DFT results

We ran r2SCAN+rVV10 on BaSrTi2O6 [Pmm2] and found that its heat of formation is -3.50 eV/atom.
When LaSiI [P-3m1] is calculated with r2SCAN+rVV10, the heat of formation is -1.28 eV/atom.
We ran r2SCAN+rVV10 on BaAl2TeI6 [Cc] and found that its heat of formation is -1.09 eV/atom.
We ran r2SCAN on LiIr [R3m] and found that its heat of formation is -0.26 eV/atom.
We ran r2SCAN on SrThNb$_{2}$O$_{8}$ [C2] and found that its heat of formation is -3.38 eV/atom.
We ran r2SCAN on GaAl [Cmcm] and found that its heat of formation is 0.06 eV/atom.
We ran r2SCAN on TaNbC$_{2}$ [P6$_{3}$/mmc] and found that its heat of formation is -0.69 eV/atom.
When BaGaSiH [P3m1] is calculated with r2SCAN, the heat of formation is -0.53 eV/atom.